According to GGA-PBE, vanadium substituting for zirconium in Ba2HfZrO6 (space group Fm-3m) (25% V) has a cell spin magnetic moment of 0.998 Bohr magnetons.

According to SevenNet-0 (machine-learned potential), YNbO4 (space group P2/c) has a Voigt–Reuss–Hill shear modulus of 56.37 GPa, a Young's modulus (Voigt–Reuss–Hill average) of 148.3 GPa, a Poisson's ratio (Voigt–Reuss–Hill average) of 0.316, a longitudinal acoustic velocity (polycrystalline average) of 6.246 km/s, a polycrystalline transverse sound velocity of 3.242 km/s and an elastic Debye temperature θD of 463.2 K.

At the r2SCAN+SOC level, a (10-10) film of GeTe (about 7 Å thick, with S for the outermost Te) shows an electron affinity (EA) of 4.71 eV.

At the r²SCAN level, a neutral W-on-Mo antisite in WMoS2Se2 (space group P3m1) (24-atom cell, from the pure elements) (remark: doubtful: it includes the strain energy of another functional's geometry) shows a defect formation energy of 0.29 eV.

According to GGA-PBE, yttrium substituting for barium in Ba3N (space group P63/mcm) (1 in 18) has a density of states N(E) averaged over approximately EF ± 0.4 eV of 0.931 states/eV per atom.

At the HSE06@PBE level, MgCd2Te3 (space group Imm2) shows a theoretical E_gap of 2.02 eV.

At the DFT-LDA level, TaC (space group P63mc) shows a density of states N(E) averaged over approximately EF ± 0.4 eV of 0.361 states/eV per atom.

At the DFT-LDA level, cadmium substituting for indium in MgIn2TiN4 (space group P-6m2) (1 in 8) (remark: doubtful) shows a cell spin magnetic moment of 0.000 Bohr magnetons and a maximum local spin moment of 0.000 Bohr magnetons.

At the r²SCAN level, In4GaP5(100) (space group Imm2) (8.2 Å film) shows an ionization energy of 5.49 eV.

According to r²SCAN, a neutral selenium vacancy defect (site 3 of 3) in Cd2Zn2SSe3 (space group Pm) (32-atom cell, from the pure elements) has a defect formation energy of 3.54 eV.

According to GGA-PBEsol, Ru3Co2NiAl6(10-10) (space group P-3m1) (7.1 Å film) has a work function φ of 4.60 eV.

According to r²SCAN, HfZr2TiO8 (space group I-4) has a theoretical widest band gap in the vicinity of the Fermi level of 3.819 eV and a theoretical energy separation between the highest filled and lowest empty states of 3.819 eV.

At the GGA-PBE level, a neutral Ni vacancy in Y2Ru3Ni (space group R-3m) (24-atom cell, from the pure elements) (remark: doubtful: it includes the strain energy of another functional's geometry) shows a defect formation energy of 2.05 eV.

According to DFT-LDA, the (110) surface of B2 NiAl (space group Pm-3m) (6.1 Å film) has a density of states N(E) averaged over approximately EF ± 0.2 eV of 0.552 states/eV per atom.

According to PBE+D3(BJ), an atomically thin sheet of Sb4Se3Te3 (space group Cm) (1 layer) (remark: doubtful) has a hole effective mass (harmonic mean over directions) of 0.218 m_e.

According to r2SCAN+SOC, Ti3WCN(010) (space group Imm2) (6.4 Å film) (remark: doubtful: it includes the strain energy of another functional's geometry) has a surface formation energy of 2.10 J/m^2.

At the GGA-PBEsol level, the (110) surface of L10 NiPt (space group P4/mmm) (7.6 Å film) shows a work function φ of 5.39 eV.

At the HSE03 level, TiSnO4 (space group I-4m2) shows a theoretical E_gap of 3.78 eV.

At the GGA-PBEsol level, the (11-20) surface of GaVC2 (space group P3m1) (5.1 Å film) shows a ⟨dNN⟩ of 1.876 Å, a separation of the film's two opposite outermost atomic planes of 3.958 Å and a minimum interatomic distance of 1.519 Å.

According to RPBE, Sc2VN3(10-10) (space group P-3m1) (10.5 Å film) (remark: doubtful: it includes the strain energy of another functional's geometry) has a surface formation energy of 2.25 J/m^2.

According to PET-MAD-S 1.6 (machine-learned potential), TaNb2C3 (space group R32) has a bulk elastic modulus of 231 GPa.

At the GGA-PBEsol level, Mn2Au5(100) (space group C2/m) (13.5 Å film) shows a ⟨dNN⟩ of 2.748 Å, a separation of the film's two opposite outermost atomic planes of 12.62 Å and a minimum interatomic distance of 2.687 Å.

According to DFT-LDA, Al2PAs(11-20) (space group R3m) (17.7 Å film) (remark: doubtful: it includes the strain energy of another functional's geometry) has a surface formation energy of 0.98 J/m^2.

According to AM05, zinc-blende SiGe(110) (space group F-43m) (9.8 Å film, hydrogen-capped) has a theoretical E_gap of 0.99 eV. When Si0.5Ge0.5 (alloy, amorphous) is measured, the optical gap is 1.43 eV (film, hydrogenated a-Si,Ge:H, about 50 at.% Ge, magnetron sputtered, Tauc plot).

At the HSE level, chalcopyrite ZnGeP2 (space group I-42d) shows a theoretical E_gap of 1.97 eV. In the lab, it shows a band gap of 2.2 eV (chalcopyrite, 298 K).

At the WC level, chlorine substituting for selenium in a sheet of MoSSe (25% Cl) (remark: doubtful) shows a cell spin magnetic moment of 0.280 Bohr magnetons and a maximum local spin moment of 0.075 Bohr magnetons.

At the WC level, B20 MnSi(001) (space group P213) (8.9 Å film) shows a work function φ of 4.18 eV.

According to PET-OMat-S (machine-learned potential), neutral iron on the copper site (next to 2 Co, 6 Cu and 4 Fe) in Fe2Co3Cu3 (space group P4mm) (32-atom cell, from the pure elements) has a defect formation energy of 0.00 eV.

According to HSE06@PBE, an atomically thin sheet of 3R-WS2 (space group R3m) (3 layers) (remark: doubtful) has an electron affinity (EA) of 3.72 eV.

According to r²SCAN, wurtzite ZnS(10-10) (9.8 Å film) has a ⟨dNN⟩ of 2.273 Å, a separation of the film's two opposite outermost atomic planes of 8.018 Å and a minimum interatomic distance of 2.204 Å.

According to MACE-MPA-0 (machine-learned potential), Mg2GeSnN4 (space group Pc) has a bulk elastic modulus of 132 GPa.

At the HSE06@PBE level, the (11-20) surface of Al2PSb (space group R3m) (4.1 Å film) shows an electron affinity (EA) of 3.38 eV.